Calculated properties

* Zn4SeS3 in P-43m, F on Se's site, an ordered alloy, with the pure elements as reservoirs: r2SCAN with HSE06 band edges (remark: not checked against measurements) E_form (EF at midgap) -1.16 eV, most stable charge state with the Fermi level at midgap 1 e
* rock-salt PbSe in Fm-3m, interstitial Ru, with the pure elements as reservoirs: r2SCAN+rVV10 with HSE06 band edges (remark: a lower state may be missing; not checked against measurements) E_form (EF at midgap) 2.87 eV, most stable charge state with the Fermi level at midgap 1 e
* MgZn3Se4 in P-43m, Be on Mg's site, an ordered alloy, with the pure elements as reservoirs: rev-vdW-DF2 with HSE06 band edges (remark: not checked against measurements) E_form (EF at midgap) 0.87 eV, most stable charge state with the Fermi level at midgap 0.00 e
* CuAu-ordered GaAlAs2 in P-4m2, Sr on Al's site, an ordered alloy, with the pure elements as reservoirs: rev-vdW-DF2 with HSE06 band edges (remark: not converged with the cell's size; not checked against measurements) E_form (EF at midgap) 1.37 eV, most stable charge state with the Fermi level at midgap -1 e
* orthorhombic strontium bismuth tantalum oxide in #36, N(O), substitution at the 8b Wyckoff site, 1-fold coordinated by tantalum, mean distance 1.89 Å, chemical potentials set to those of the pure elements: r2SCAN with HSE06 band edges (remark: not checked against measurements) E_form (EF at midgap) 4.46 eV, most stable charge state with the Fermi level at midgap 3 e
* rhombohedral Bi2Se3 in R-3m, Sb on Bi's site, with the pure elements as reservoirs: r2SCAN+rVV10 with HSE06 band edges (remark: not checked against measurements) E_form (EF at midgap) 0.41 eV, most stable charge state with the Fermi level at midgap 0.00 e
* Ge4SeS3 in P-1, Bi on Se's site, an ordered alloy, with the pure elements as reservoirs: HSE06 hybrid DFT (remark: not checked against measurements) E_form (EF at midgap) 1.91 eV, most stable charge state with the Fermi level at midgap -1 e, E_f(q = +1, EF = E_VBM) 1.84 eV, E_f(q = 0, EF = E_VBM) 2.17 eV, E_f(q = -1, EF = E_VBM) 2.72 eV
* trigonal yttrium oxide fluoride, Se(O), using elemental reference phases for the atomic chemical potentials: rev-vdW-DF2 with HSE06 band edges (remark: not checked against measurements) E_form (EF at midgap) 6.19 eV, most stable charge state with the Fermi level at midgap 0.00 e
* AlInP2 in #115, As(i), using elemental reference phases for the atomic chemical potentials: HSE06 hybrid DFT (remark: a lower state may be missing; not checked against measurements) E_form (EF at midgap) 3.25 eV, most stable charge state with the Fermi level at midgap 1 e, E_f(q = +3, EF = E_VBM) 2.05 eV, E_f(q = +1, EF = E_VBM) 2.11 eV, E_f(q = 0, EF = E_VBM) 3.29 eV, E_f(q = -1, EF = E_VBM) 4.84 eV
* InAl3P4 in P-43m, I on P's site, an ordered alloy, with the pure elements as reservoirs: HSE06 hybrid DFT (remark: not checked against measurements) E_form (EF at midgap) 1.87 eV, most stable charge state with the Fermi level at midgap 2 e, E_f(q = +2, EF = E_VBM) -0.53 eV, E_f(q = +1, EF = E_VBM) 1.42 eV, E_f(q = 0, EF = E_VBM) 3.41 eV
* luzonite-type AlGa3As4, Gd(Al), ordered alloy, chemical potentials referenced to the elemental phases: r2SCAN with HSE06 band edges (remark: the guest's 4f shell is frozen; not checked against measurements) E_form (EF at midgap) 0.10 eV, most stable charge state with the Fermi level at midgap 0.00 e
* PbZrO3 in Pbam, Br on O's site, on the 4f site with 2 Zr neighbours at a mean 2.05 Å, with the pure elements as reservoirs: r2SCAN with HSE06 band edges (remark: a lower state may be missing; not converged with the cell's size; not checked against measurements) E_form (EF at midgap) 3.32 eV, most stable charge state with the Fermi level at midgap 1 e
* orthorhombic Sb2Se3 in Pnma, Ba on Sb's site, on the 4c site with 6 Se neighbours at a mean 2.95 Å, with the pure elements as reservoirs: HSE06 hybrid DFT (remark: not checked against measurements) E_form (EF at midgap) -3.66 eV, most stable charge state with the Fermi level at midgap -1 e, E_f(q = +1, EF = E_VBM) -3.66 eV, E_f(q = -1, EF = E_VBM) -2.94 eV
* hexagonal lanthanum sesquioxide in #164, Pt(La), using elemental reference phases for the atomic chemical potentials: HSE06 hybrid DFT (remark: a hybrid suits this metal reservoir poorly; not checked against measurements) E_form (EF at midgap) 7.66 eV, most stable charge state with the Fermi level at midgap -1 e, E_f(q = +4, EF = E_VBM) 4.18 eV, E_f(q = +1, EF = E_VBM) 6.83 eV, E_f(q = -1, EF = E_VBM) 10.28 eV, E_f(q = -3, EF = E_VBM) 16.96 eV
* AlGa3P4 in #215, Sn(Ga), ordered alloy, chemical potentials referenced to the elemental phases: HSE06 hybrid DFT (remark: not checked against measurements) E_form (EF at midgap) 1.27 eV, most stable charge state with the Fermi level at midgap 1 e, E_f(q = +1, EF = E_VBM) 0.13 eV, E_f(q = 0, EF = E_VBM) 2.27 eV
* zinc telluride (ZnTe), vanadium incorporated on the Zn sublattice, using elemental reference phases for the atomic chemical potentials: HSE06 hybrid DFT (remark: a hybrid suits this metal reservoir poorly; not checked against measurements) E_form (EF at midgap) 0.23 eV, most stable charge state with the Fermi level at midgap 0.00 e, E_f(q = +1, EF = E_VBM) -0.33 eV, E_f(q = 0, EF = E_VBM) 0.23 eV, E_f(q = -1, EF = E_VBM) 2.45 eV
* ZnMgSe2 in #115, Ru(Mg), ordered alloy, chemical potentials referenced to the elemental phases: rev-vdW-DF2 with HSE06 band edges (remark: not checked against measurements) E_form (EF at midgap) 4.69 eV, most stable charge state with the Fermi level at midgap 1 e
* AlIn3As4 in #215, Pt(i), ordered alloy, chemical potentials referenced to the elemental phases: HSE06 hybrid DFT (remark: a lower state may be missing; a hybrid suits this metal reservoir poorly; not checked against measurements) E_form (EF at midgap) 1.04 eV, most stable charge state with the Fermi level at midgap 0.00 e, E_f(q = +1, EF = E_VBM) 0.73 eV, E_f(q = 0, EF = E_VBM) 1.04 eV
* ZnMgO2 in #26, Au(Zn), ordered alloy, chemical potentials referenced to the elemental phases: HSE06 hybrid DFT (remark: not checked against measurements) E_form (EF at midgap) 5.34 eV, most stable charge state with the Fermi level at midgap 0.00 e, E_f(q = +2, EF = E_VBM) 3.43 eV, E_f(q = +1, EF = E_VBM) 3.87 eV, E_f(q = 0, EF = E_VBM) 5.34 eV, E_f(q = -1, EF = E_VBM) 7.49 eV
* Al4Sb3As in #215, I(Sb), ordered alloy, chemical potentials referenced to the elemental phases: HSE06 hybrid DFT (remark: not checked against measurements) E_form (EF at midgap) 1.35 eV, most stable charge state with the Fermi level at midgap 2 e, E_f(q = +2, EF = E_VBM) -0.08 eV, E_f(q = +1, EF = E_VBM) 1.09 eV, E_f(q = 0, EF = E_VBM) 2.28 eV
* GaAl3P4 in P-43m, S on P's site, an ordered alloy, with the pure elements as reservoirs: rev-vdW-DF2 with HSE06 band edges (remark: not checked against measurements) E_form (EF at midgap) -0.59 eV, most stable charge state with the Fermi level at midgap 1 e
* GaAlSb2 in P-4m2, N on Sb's site, an ordered alloy, with the pure elements as reservoirs: rev-vdW-DF2 with HSE06 band edges (remark: not checked against measurements) E_form (EF at midgap) 0.27 eV, most stable charge state with the Fermi level at midgap 0.00 e
* Al2SbAs in #115, C(Al), ordered alloy, chemical potentials referenced to the elemental phases: HSE06 hybrid DFT (remark: not checked against measurements) E_form (EF at midgap) 5.07 eV, most stable charge state with the Fermi level at midgap 1 e, E_f(q = +1, EF = E_VBM) 4.39 eV, E_f(q = 0, EF = E_VBM) 5.29 eV, E_f(q = -1, EF = E_VBM) 6.50 eV
* cadmium(II) telluride (CdTe), Sb(Cd), using elemental reference phases for the atomic chemical potentials: r2SCAN+rVV10 with HSE06 band edges (remark: not checked against measurements) E_form (EF at midgap) 1.96 eV, most stable charge state with the Fermi level at midgap 1 e
* Al8SbAs7 in F-43m, interstitial Fe, an ordered alloy, with the pure elements as reservoirs: r2SCAN with HSE06 band edges (remark: a lower state may be missing; not checked against measurements) E_form (EF at midgap) 1.90 eV, most stable charge state with the Fermi level at midgap 1 e
* magnesium aluminium oxide spinel in #227, Ru(i), using elemental reference phases for the atomic chemical potentials: r2SCAN with HSE06 band edges (remark: a lower state may be missing; not checked against measurements) E_form (EF at midgap) 7.18 eV, most stable charge state with the Fermi level at midgap 2 e
* B1 lead monosulfide, N(S), using elemental reference phases for the atomic chemical potentials: HSE06 hybrid DFT (remark: not checked against measurements) E_form (EF at midgap) 3.41 eV, most stable charge state with the Fermi level at midgap -1 e, E_f(q = -1, EF = E_VBM) 3.82 eV
* Al3InAs4 in #215, Si(i), ordered alloy, chemical potentials referenced to the elemental phases: HSE06 hybrid DFT (remark: a lower state may be missing; not checked against measurements) E_form (EF at midgap) 3.81 eV, most stable charge state with the Fermi level at midgap 0.00 e, E_f(q = +2, EF = E_VBM) 1.83 eV, E_f(q = 0, EF = E_VBM) 3.81 eV, E_f(q = -2, EF = E_VBM) 7.65 eV
* diarsenic triselenide (As2Se3) in #12, Mn(i), using elemental reference phases for the atomic chemical potentials: r2SCAN+rVV10 with HSE06 band edges (remark: a lower state may be missing; not checked against measurements) E_form (EF at midgap) -0.69 eV, most stable charge state with the Fermi level at midgap 2 e
* zirconium(IV) silicate (ZrSiO4) in #141, Au(Zr), using elemental reference phases for the atomic chemical potentials: r2SCAN with HSE06 band edges (remark: not checked against measurements) E_form (EF at midgap) 13.24 eV, most stable charge state with the Fermi level at midgap -2 e
* orthorhombic tritantalum pentanitride, Au(Ta), 8f site, CN = 6 (N), mean bond length 2.09 Å, with elemental-phase reservoirs: HSE06 hybrid DFT (remark: a hybrid suits this metal reservoir poorly; not checked against measurements) E_form (EF at midgap) 9.88 eV, most stable charge state with the Fermi level at midgap 0.00 e, E_f(q = 0, EF = E_VBM) 9.88 eV, E_f(q = -2, EF = E_VBM) 12.39 eV, E_f(q = -4, EF = E_VBM) 15.46 eV
* c-boron monophosphide, Re(B), using elemental reference phases for the atomic chemical potentials: rev-vdW-DF2 with HSE06 band edges (remark: not checked against measurements) E_form (EF at midgap) 4.35 eV, most stable charge state with the Fermi level at midgap 0.00 e